Simulation summary

formula  symmetry  system  method  average volume per atom [Å³ per atom]
Na2ZnSnSe4  I-42m, #121  pressure: 1 GPa  revTPSS  22.8
WMoC  Pca2_1, #29  uniaxial strain ∥ [001]: -1.6%  GGA-PBEsol  12.2
C17Fe5PdO16  P-1, #2  -  HSE06+D3  14.9
BaVCoP2  I-4m2, #119  -  GGA-PBEsol  18.3
LaCuOTe  P4/nmm, #129  -  r2SCAN+D4  20.2
RuPt2NiAl4  Cmmm, #65  under biaxial strain of +1% in the (010) plane  r²SCAN  13.4
Zr3Ta3In2  I4mm, #107  -  r²SCAN  20.6
Rb2Sc2Bi2Te  I4/mmm, #139  -  PET-OMat-S (machine-learned potential)  39.5
LaTaN2O  P4mm, #99  -  BEEF-vdW  14.0
Ca2NiPtO6  P-3m1  -  mBEEF  12.4
SnSSe  Pm, #6  -  r2SCAN+rVV10  24.7
Zn3Sn3Se5Te  C2/m  -  GGA-PBEsol  23.2
La2OsRu2Ni  C2/m, #12  -  optPBE-vdW  18.8
Ru4Rh2NiAl7  C2/m  at 12 GPa  GGA-PBEsol  12.3
SbB2NAs2  Imm2, #44  pressure: 3 GPa  rev-vdW-DF2  14.8
Fe2Co2Cu5Au3  Cm, #8  under biaxial strain of -0.5% in the (001) plane  EAM (force field)  13.0